Simulation summary

- HfTiNi2 [P21/m], (010) surface, 4.0 Å film: MACE-MPA-0 (machine-learned potential) surface formation energy 1.9 J/m²
- gadolinium ruthenium boride GdRu2B2 [Fddd, #70], (010) surface plane, thickness t = 8.9 Å: optPBE-vdW mean density of states in a window of roughly ±0.2 eV centred on EF 0.593 states/eV per atom, spin polarization around the Fermi energy -3.50 %, maximum local spin moment 6.754 μ_B
- intermetallic NiAgAl3 [P3m1, #156]: LDA mean density of states in a window of roughly ±0.4 eV centred on EF 0.224 states/eV per atom
- magnesium lead sulfide MgPb3S4 [R-3m, #166], (10-10) surface plane, thickness t = 3.5 Å: LDA calculated band gap 0.3 eV
- intermetallic Mg4IrCu3 [P4/mmm, #123], V_Ir× defect, pure-element reservoirs, 32-atom supercell: rMS-RPBEl (remark: doubtful: it includes the strain energy of another functional's geometry) E_form 0.5 eV
- intermetallic Sc4ZrAg3 [P4/mmm, #123]: r²SCAN mean density of states in a window of roughly ±0.4 eV centred on EF 1.002 states/eV per atom
- In4Al4As3Sb5 [Cm]: r²SCAN lattice parameter a 12.35 Å, unit cell dimension b 8.751 Å, unit-cell parameter c 8.740 Å
- intermetallic TiAl2 [P6_3/mmc, #194], (10-10) surface plane, thickness t = 8.8 Å: HSEsol mean density of states in a window of roughly ±0.2 eV centred on EF 0.393 states/eV per atom
- intermetallic Fe4Zn3, film, in (001) orientation,, ≈10-Å-thick layer, film plane {100} in the underlying cubic frame, outermost Zn exchanged for Hg: PBEsol+SOC net magnetization 1.3 μ_B/atom
- GeSi7 [P-4m2], Sb substituting for Ge, 1 in 4: r2SCAN+SOC substitution energy 1.1 eV
- NaPoSe2 [I4_1/amd, #141], (101) surface plane, thickness t = 16.0 Å: r²SCAN ⟨dNN⟩ 2.856 Å, z_max − z_min of the slab's atomic positions 14.36 Å, minimum atomic pair distance r_min 2.766 Å
- intermetallic Nb3Mn8In [P3m1, #156], Ta_Nb defect (next to 1 In, 12 Mn and 3 Nb), 1 in every 9 substituted: r²SCAN (remark: doubtful: it includes the strain energy of another functional's geometry) substitution energy -0.2 eV
- intermetallic ScPtNiSn [F-43m, #216], V_Sn× defect, pure-element reservoirs, 32-atom supercell: r²SCAN E_form 2.5 eV
- copper oxide Cu2O [Pn-3m, #224], Cr_Cu defect, 1 in every 16 substituted: HSE06 (remark: doubtful: it includes the strain energy of another functional's geometry) substitution energy -0.6 eV
- titanium tantalum oxide TiTaO4 [P2/c, #13]: v2-sregTM net magnetization 0.2 μ_B/atom
- Al5P2AsSb2 [Imm2, #44], (100) surface plane, thickness t = 6.1 Å: HSE06 E_vac − E_VBM 5.6 eV
- TeAsI [P2_1/m, #11], nanosheet, 1-layer slab: r2SCAN+D3(BJ) E_form -0.2 eV/atom
- LiBaOH [P4/nmm], neutral H vacancy, 32-atom cell, from the pure elements: r2SCAN+D3(BJ) E_form 1.4 eV
- Sr2Zn2GeSn [P-6m2, #187], Al_Ge defect, 1 in every 4 substituted: optB88-vdW mean density of states in a window of roughly ±0.4 eV centred on EF 0.326 states/eV per atom
- intermetallic PtCu6Zn [P4/mmm, #123], Hg_Zn defect, 1 in every 4 substituted: r²SCAN mean density of states in a window of roughly ±0.4 eV centred on EF 0.280 states/eV per atom
- intermetallic RuZn3Cd3 [C2/m, #12]: HSE06 calculated band gap 0.0 eV
- intermetallic ScPdAuZn [F-43m, #216], (110) surface plane, thickness t = 11.3 Å: HISS+SOC (remark: doubtful: it includes the strain energy of another functional's geometry) surface formation energy 1.3 J/m²
- V5Ru2 [C2/m], (100) surface, 4.6 Å film: HSE06 WF 4.1 eV
- lead tin zinc telluride Pb4SnZnTe6 [P1, #1], Sn_Pb× defect (site 4 of 4), 36-site supercell: PBEsol calculated energy gap between occupied and unoccupied states 0.193 eV